DFT results

When Zn/Ti co-doped rocksalt GaN with 12.5% Zn and 12.5% Ti on the cation sites (cell and ions relaxed to zero stress, single Ga36Zn6Ti6N48 SQS cell) is calculated with LDA (remark: not checked against measurements), the lattice constant a is 4.200 Å. We ran LDA on cubic rocksalt (B1) Al0.83Sc0.17N with 12.5% gadolinium substitution on the cation sublattice (cell and ions relaxed to zero stress, single Al34Sc8Gd6N48 SQS cell) (remark: not checked against measurements) and found that its lattice constant a is 4.254 Å. We ran LDA on rock salt AlN with Er on 50% of the cation sites (stress-free, one quasi-random Al24Er24N48 cell) (remark: not checked against measurements) and found that its lattice constant a is 4.492 Å. When a rutile TiO2 supercell (8 formula units) with 1 Sn substituting for Ti (stress-free, space group C2/m, the ideal rutile cell's axes a ≤ b) is calculated with PBEsol (remark: not checked against measurements), the lattice constant a is 4.623 Å, the lattice constant b is 4.623 Å, the lattice constant c is 2.974 Å, the volume per formula unit is 31.77 Å³ and the largest deviation of a cell angle from 90° is 0.3 degrees. We ran r²SCAN on ZB AlN containing 25% zinc and 25% titanium (cation basis) (cell and ions relaxed to zero stress, single Al24Zn12Ti12N48 SQS cell) (remark: not checked against measurements) and found that its lattice constant a is 4.479 Å. When polar orthorhombic (Pca2_1) Hf0.5Zr0.5O2, Y on 12.5% of cation sites, Ce on 6.25% of cation sites, compensating O vacancies on 3.12% of O sites (cell and ions relaxed to zero stress, single Hf13Zr13Y4Ce2O62 SQS cell) is calculated with r²SCAN+rVV10 (remark: the polar phase is strongly distorted; a more distorted form of the stress-free polar phase is lower), the lattice constant a is 5.239 Å, the lattice constant b is 5.126 Å and the lattice constant c is 5.140 Å. When C [Fd-3m] is calculated with PBEsol, the lattice constant a is 3.554 Å. When it is measured, a = 3.56 Å (diamond, 298 K). We ran LDA on anatase-type TiO2 containing 2 oxygen vacancies and 4 Ti-site La for every 8 formula units (most stable configuration found, cell and ions fully relaxed, P21/c symmetry, ideal anatase axes (a ≤ b)) (remark: not checked against measurements; the anatase cell is probably only metastable; the anatase cell is partly reconstructed) and found that its lattice constant a is 3.711 Å, its lattice constant b is 3.969 Å, its lattice constant c is 11.673 Å, its volume per formula unit is 42.61 Å³ and its largest deviation of a cell angle from 90° is 7.5 degrees. We ran r²SCAN on wurtzite AlN with B on 16.7% of the cation sites, with the dopants confined to every second basal plane (stress-free, Al40B8N48 cell) (remark: not checked against measurements) and found that its lattice constant a is 3.046 Å and its lattice constant c is 4.835 Å. When h-BN-like GaN with 16.7% Lu substitution on the cation sublattice, layers constrained to be planar (pinned to the wurtzite polymorph's (0001) surface mesh, biaxial in-plane strain of 0%, cation disorder from a single Ga40Lu8N48 SQS) is calculated with r²SCAN (remark: not checked against measurements), the lattice constant a is 3.272 Å and the lattice constant c is 5.116 Å. We ran LDA on Mg-Ge co-doped wurtzite AlN with 4.17% Mg and 4.17% Ge on the cation sites (cell and ions relaxed to zero stress, single Al44Mg2Ge2N48 SQS cell) (remark: not checked against measurements) and found that its lattice constant a is 3.098 Å and its lattice constant c is 4.962 Å. We ran r²SCAN on a random zinc-blende Ga0.25Al0.75Sb alloy and found that its lattice constant a is 6.168 Å, its mean Al-Sb bond length is 2.674 Å and its mean Ga-Sb bond length is 2.662 Å. When GaN (wurtzite), Y content 8.33% of cation sites ((0001) layer biaxially strained by +3%, one Ga44Y4N48 quasirandom cell, no configurational averaging) is calculated with r²SCAN+rVV10 (remark: not checked against measurements), the lattice constant a is 3.329 Å and the lattice constant c is 5.111 Å. We ran LDA on Al/F co-substituted polar orthorhombic Hf0.5Zr0.5O2, Al at 3.12% of the cation sublattice and F at 1.56% of the anion sublattice (cell and ions relaxed to zero stress, single Zr16Hf15AlO63F SQS cell) (remark: not checked against measurements) and found that its lattice constant a is 5.199 Å, its lattice constant b is 4.987 Å and its lattice constant c is 5.012 Å. When wurtzite-structure AlN with 6.25% cation-site occupancy by silicon and 2.08% charge-compensating metal-site vacancies ((0001) layer biaxially strained by -3%, one Al44Si3N48 quasirandom cell, no configurational averaging) is calculated with r²SCAN (remark: not checked against measurements), the lattice constant a is 3.005 Å and the lattice constant c is 5.048 Å. We ran r²SCAN+rVV10 on h-BN-like AlN with 25% Nd substitution on the cation sublattice, layers constrained to be planar (cell and ions relaxed to zero stress, single Al36Nd12N48 SQS cell) (remark: not checked against measurements) and found that its lattice constant a is 3.502 Å and its lattice constant c is 4.562 Å.